{"compound": "KSe₃", "space_group": "#5", "method": "r2SCAN+rVV10", "magnetic moment [μ_B/atom]": 0.0}
{"compound": "Y₄ZrRuRhN", "space_group": "#5", "method": "r²SCAN", "magnetic moment [μ_B/atom]": 0.0}
{"compound": "ordered MgTe₀.₅Se₀.₅", "space_group": "#156", "method": "r2SCAN+rVV10", "magnetic moment [μ_B/atom]": 0.0}
{"compound": "Na₂AuBi", "space_group": "#63", "method": "r2SCAN+rVV10", "magnetic moment [μ_B/atom]": 0.0}
{"compound": "lanthanum tritelluride (LaTe₃)", "space_group": "#63", "method": "vdW-DF3-opt2", "magnetic moment [μ_B/atom]": 0.0}
{"compound": "SbBrF2", "space_group": "P21/c", "method": "r2SCAN+D4", "magnetic moment [μ_B/atom]": 0.0}
{"compound": "NaPb₂LaSnSe₅", "space_group": "#8", "method": "SCAN", "magnetic moment [μ_B/atom]": 0.0}
{"compound": "CdAu₂SiTe₄", "space_group": "#121", "method": "r2SCAN+rVV10", "magnetic moment [μ_B/atom]": 0.0}
{"compound": "majindeite (Mg₂Mo₃O₈)", "method": "r²SCAN", "magnetic moment [μ_B/atom]": 0.0}
{"compound": "silicon phosphide (SiP)", "space_group": "#190", "method": "r2SCAN+rVV10", "magnetic moment [μ_B/atom]": 0.0}
{"compound": "YCuSeS", "space_group": "#156", "method": "r²SCAN", "magnetic moment [μ_B/atom]": 0.0}
{"compound": "BNH₂", "space_group": "#26", "method": "r2SCAN+rVV10", "magnetic moment [μ_B/atom]": 0.0}
{"compound": "CoNi2Ga2Ge", "space_group": "Amm2", "method": "GGA-PBEsol", "magnetic moment [μ_B/atom]": 0.0}
{"compound": "BaRu₄O₈", "space_group": "#87", "method": "r²SCAN", "magnetic moment [μ_B/atom]": 0.0}
{"compound": "Ag₂Pb₂Te₃", "space_group": "#166", "method": "r2SCAN+rVV10", "magnetic moment [μ_B/atom]": 0.0}
{"compound": "sodium hydrosulfide (NaSH)", "space_group": "#129", "method": "vdW-DF-cx", "magnetic moment [μ_B/atom]": 0.0}
{"compound": "YPd₅Zn₂", "space_group": "#139", "method": "r²SCAN", "magnetic moment [μ_B/atom]": 0.0}
{"compound": "chalcopyrite beryllium silicon nitride", "space_group": "#122", "method": "r2SCAN+rVV10", "magnetic moment [μ_B/atom]": 0.0}
{"compound": "delta-gallium selenide", "method": "r2SCAN+rVV10", "magnetic moment [μ_B/atom]": 0.0}
{"compound": "Na₂Li₂SrBi₂", "space_group": "#166", "method": "r2SCAN+rVV10", "magnetic moment [μ_B/atom]": 0.0}
{"compound": "Na₄GaAlTa₂O₁₀", "space_group": "#9", "method": "r²SCAN", "magnetic moment [μ_B/atom]": 0.0}
{"compound": "AlGePN4", "space_group": "I212121", "method": "r²SCAN", "magnetic moment [μ_B/atom]": 0.0}
{"compound": "zinc titanium nitride (ZnTiN₂)", "space_group": "#156", "method": "GGA-PBEsol", "magnetic moment [μ_B/atom]": 0.0}
{"compound": "InGaTe₅", "space_group": "#82", "method": "r²SCAN", "magnetic moment [μ_B/atom]": 0.0}
{"compound": "VMoTe₂Cl₆O₃F₇", "space_group": "#6", "method": "r2SCAN+rVV10", "magnetic moment [μ_B/atom]": 0.0}
{"compound": "HgGa₂Si₆Se₂", "space_group": "#164", "method": "r2SCAN+rVV10", "magnetic moment [μ_B/atom]": 0.0}
{"compound": "Na₁₀Cu₅Ti₄GeO₂₀", "space_group": "#12", "method": "r2SCAN+U", "remark": "the magnetic order is undecided", "magnetic moment [μ_B/atom]": 0.1}
{"compound": "LiNbMoO₆", "space_group": "#146", "method": "r2SCANh", "magnetic moment [μ_B/atom]": 0.0}
{"compound": "thortveitite-type magnesium pyroarsenate", "space_group": "#12", "method": "HSE", "magnetic moment [μ_B/atom]": 0.0}
{"compound": "BaCu₃₀O₁₆", "space_group": "#21", "method": "r2SCAN+U", "magnetic moment [μ_B/atom]": 0.0}
{"compound": "Na₂MgSiS₄", "space_group": "#7", "method": "r2SCAN+rVV10", "magnetic moment [μ_B/atom]": 0.0}
{"compound": "Ta2GeSiAs2", "space_group": "P-4m2", "method": "r²SCAN", "magnetic moment [μ_B/atom]": 0.0}